| Compound | Space group | System | Functional | Remark | Result |
|---|---|---|---|---|---|
| SnSiO₄ | I4̄ | - | PBEsol | - | average volume per atom 17.7 A^3/atom |
| AgZn₂InS₄ | I4̄2m | - | PBEsol | - | compression modulus 71 GPa |
| HfSe | I4₁md | in the HfS lattice | PBEsol | without LO-TO splitting | maximum zone-center phonon frequency (no LO-TO splitting) 285 cm^-1 |
| Sc₄TiO₈ | C2/m | - | r2SCAN-L | - | average volume per atom 12.2 A^3/atom |
| Hf₆Nb₂MoIn₃ | Cmmm | - | HSE06 | - | DOS near EF (about ±0.4 eV) 0.567 states/eV per atom |
| LiLuNiSn | F4̄3m | - | HSE06 | without LO-TO splitting | maximum zone-center phonon frequency (no LO-TO splitting) 381 cm^-1 |
| CdGaSbTe | R3m | +2.25% biaxial (0001) strain at constant perpendicular cell length | HSE06 | - | calculated minimum direct energy gap 0.340 eV; E(ε) − E(0) 10.22 meV/atom; mean in-plane normal stress in the tension-positive convention 2.252 GPa |
| V₆Mo₃ZnSn₂ | Immm | - | MACE-MPA-0 (machine-learned potential) | - | compression modulus 180 GPa |
| BaRaZrSnO₆ | F4̄3m | - | PBEsol | - | compression modulus 157 GPa |
| NiSnF₆ | R3̄ | - | DD-r2SCANH | - | largest single-site spin moment (m_max) 1.861 μB |
| CsRbOsO4 | I-4 | - | MACE-MPA-0 (machine-learned potential) | - | formation energy from the elements -1.53 eV/atom |
| SrMo₂Si₂C | P4/mmm | +3.6% shear, axes [100] and [001] | PBEsol | without LO-TO splitting | maximum zone-center phonon frequency (no LO-TO splitting) 574 cm^-1 |
| Zn₈Sn₃GeO₁₆ | Cm | - | r2SCAN+D3(BJ) | doubtful | directional harmonic mean hole mass ⟨1/mh*⟩⁻¹ 1.201 m_0 |
| Mn₂Ni₃Cu | P4/mmm | - | PBEsol | - | polycrystalline longitudinal elastic wave velocity vl 5.961 km s⁻¹; transverse elastic wave velocity in the polycrystal 3.293 km s⁻¹; elastic Debye temperature θD 493.0 K |
| CdMg₂S₂Se | R3m | at a pressure of 2 GPa | GW (G0W0@r2SCAN) | - | calculated minimum direct energy gap 3.089 eV |
| Pt₄Se₃S₅ | Pm | - | BEEF-vdW | doubtful: it relaxed to a cell whose proportions differ from the given one's by over 8% | average volume per atom 23.0 A^3/atom |